## PbTeSe3 (space group R3c)
r2SCAN+rVV10 results
G-modulus: 10 GPa
Young's modulus: 26 GPa

## As9 Cs5 Cu15 O40 Rb10 Sb1 (space group No. 8)
r2SCAN results
remark: the magnetic order is undecided
net magnetic moment μ: 0.03 μB per atom

## CsCu2Sb (space group P4212)
vdW-DF3-opt2 results
average volume per atom: 28.2 Å³ per atom

## monoclinic SrBiO$_3$
r2SCAN results
net magnetic moment μ: 0.00 μB per atom

## Pd2PtAl6 (space group P-3m1)
r2SCAN results
G-modulus: 39 GPa
Young's modulus: 105 GPa

## Mn8Ge2B3 (space group Pmmn)
r2SCAN results
maximum local moment m$_{max}$: 3.42 μ_B
magnetization: 0.00 T
modulus of the electron spin polarization P(E$_F$): 0.00 %
energy change from FM to the most stable non-FM ordering: -13 meV per magnetic atom

## Mo3 N4 Ta3 (space group No. 99), (001) slab
r2SCAN results
surface energy σ: 1.36 J/m2

## Ir5 Y4 (space group No. 194)
r2SCAN results
calculated energy band gap: 0.00 eV